gas-phase dissociative electron attachment e⁻ + SeMe(SMe) → SeMe⁻ + SMe by CCSD(T)//ωB97X-D3(BJ) (remark: not checked against measurements) -> thermochemical reaction threshold ΔE(0 K) 0.65 eV
amorphous Si3N4 with 4.3 NH2 and 4.3 NH per nm², carrying the product of Ru(tmm)(CO)3 → Ru(tmm)(CO)2* + CO, reaction Ru(tmm)(CO)2* + H2 → Ru(tmm)(CO)2(H2) (which leaves the surface), 1.16 nm² surface unit cell by r2SCAN+rVV10 (remark: one patch of a glass that a learned potential made; the slab has a lower form) -> q_Bader of the reacting N atom at the transition state -1.54 e, q_Bader of the reacting Ru atom at the transition state 0.86 e